Computed values

| crystal | method | d(Mo–Br) at the transition state for the bond being cleaved [Å] | modulus of the imaginary harmonic frequency of the transition structure on a rigid slab [cm^-1] | q_Bader(ads) at the TS [e] | ZPVE correction to the forward barrier height [eV] |
|---|---|---|---|---|---|
| Mo(NH2)Br3* dissociation to Mo(NH2)Br2* and Br* on the Mo/N termination of β-Mo2N(001) | rev-vdW-DF2 | 3.46 | 31 | -1.22 | -0.02 |